Calculations on a surface In atom (bonded to 5 O; 1.5 Å below the adsorbate-free surface's top heavy atom) beside the adsorbed product of the step O-InMe2* + H2O → O-InMe(OH)* + CH4 (earlier: InMe3 binds at O-H and loses Me as CH4) on hydroxylated bixbyite In2O3(111) substrate with 3.4 × 10¹⁴ bridging OH groups/cm² (surface coverage 0.56 nm⁻²) with r²SCAN ΔSCF on r²SCAN+rVV10 geometries (remark: its lab check passed, but had no case like this; the product may have lower forms) yield an In 3d5/2 binding energy shift relative to the substrate peak of 0.51 eV, an In 3d5/2 initial-state shift vs. the substrate line of 0.46 eV and a relaxation contribution to the In 3d5/2 chemical shift with respect to the substrate peak of 0.05 eV.
With r²SCAN with HSE06 band edges, we obtain for Sc on Si's site in α-quartz SiO2 in P3221 (remark: a further charge may be stable; this method missed its lab check) a max. stable charge state q of 3 e and a minimum stable charge state of -1 e.
With HSEsol, we obtain for the Hf_La-O_i complex in hexagonal lanthanum oxide (charge-state-specific ground-state geometry) (remark: not checked against measurements) a (−/+) level relative to the valence band maximum of 1.96 eV, a pressure coefficient of the (+1/-1) transition level relative to the valence band maximum of 12 meV/GPa and a pressure derivative of the (+1/-1) level depth below the conduction-band minimum of -11 meV/GPa.
Calculations on the band of the twist of NH2 bonded to Hf and N (mixed with the rock of NH2 bonded to Hf and N; bend of NH bonded to Hf and N; one mode per cell) at the reacting site after the step N-HfCl3* + N2H4 → N-HfCl2(NHNH2)* + HCl (earlier: HfCl4 binds at N-H and loses Cl as HCl) on β-Si3N4(0001) with 6.0 NH2/nm² and 6.0 NH/nm² (simulation cell of 1.5 nm²) with GGA-PBEsol (remark: not checked against measurements; the product may have lower forms; rough, from few k-points) yield an in-plane IR intensity per cell (x + y) of 41 km/mol.
Calculations on the removal of one surface atom as PdCl2(g) on initially bare Pd(100), after adsorbing 9.9 Cl per nm² (1.21 nm² cell) with rev-vdW-DF2//r²SCAN+rVV10 (remark: not checked against measurements; an upper bound; its electronic state is in doubt; r2SCAN+rVV10's magnetism here may be an artefact) yield a removal energy at the easiest site found, with any ligands taken from the surface of 2.40 eV.
With r²SCAN on HSE06 geometries, we obtain for Ni on Zr's site in monoclinic ZrO2 in P21/c (charge +1, spin 1/2, about C1 symmetry, nucleus: Ni with 6 O at 1.84 to 2.05 Å, part of the defect, 1.93 Å from the atom with the most spin) (remark: a lower, rearranged state exists) an atomic spin population (Voronoi partitioning) of -0.005 electrons.
Calculations on [AsO2(HPO4)(OH)]2- (solvent: water) (tetrahedral, singlet, ligand bound by 1 phosphoryl O, protonated at phosphoryl O; ligand, in any protonation state: phosphate) with B3LYP-D4/C-PCM with 12 explicit outer waters yield an average As–O bond distance for coordinated phosphoryl groups of 1.785 Å, a mean As=O distance of 1.663 Å, a ⟨r(As–OOH)⟩ of 1.756 Å, a number of solute–H···OH₂ hydrogen bonds to the outer waters of 1 and a number of hydrogen bonds donated to the solute by outer-shell water molecules of 10.
With PBE0-D3(BJ)//ωB97X-D3(BJ), we obtain for the bimolecular oxidative-addition reaction between RhCl(CO)(g) and HF(g) producing RhHClF(CO)(g) (remark: the same calculation in ωB97M-V missed its lab check on activation energies) a Δ‡H at 298 K (singlet PES, referenced to separated reactants) of 48.3 kJ mol⁻¹.
With RPBE//rev-vdW-DF2, we obtain for Ni(CO)4* on CH3-precovered Ni-terminated δ-Ni2Si(100) (cell axes ordered b < a < c, 5.7 CH3 per nm²) (A = 1.05 nm²) (remark: the same calculation in rev-vdW-DF2 missed its lab check on clean surfaces; the layer rearranges into a higher form than its reference, and a lower one may exist; it may split as it lands) an adsorption energy E_ads (negative = bound) of 0.21 eV.
Calculations on the band of the in-plane vibration of H bonded to three Ir (the lower in wavenumber of 2 such; one mode per cell) at the reacting site before the step NMe2* + H* → HNMe2 (earlier: HNMe2 dissociates at a bond to H) on clean Ir(111) (simulation cell of 1.0 nm²) with GGA-PBEsol (remark: such values missed their lab check in r2SCAN+rVV10) yield a harmonic normal-mode frequency of 619 1/cm.
With rev-vdW-DF2//r²SCAN+rVV10, we obtain for the reaction HBr(g) → Br(surface) + 1/2 H2(g) on initially bare W(110), after adsorbing 1.2 Br per nm² (0.85 nm² cell) (remark: r2SCAN+rVV10 missed its lab check) a cumulative average reaction energy up to this coverage, starting from zero of -2.19 eV.
Calculations on the reaction CH3* → CH2* + H* on Mo(321) precovered with 7.2 CH3 per nm² (1.11 nm² cell) with harmonic transition-state theory on optB88-vdW//rev-vdW-DF2 (remark: the same calculation in rev-vdW-DF2 missed its lab check on clean surfaces' barriers; the search may have missed a lower arrangement of the layer) yield a log10(kf/s⁻¹) at 200 °C of 9.3, a log10(kf/s⁻¹) at 300 °C of 9.9, a log10(kf/s⁻¹) at 400 °C of 10.4 and a base-10 logarithm of the per-site reverse rate constant in s⁻¹ at 300 °C and unit coverages of 4.5.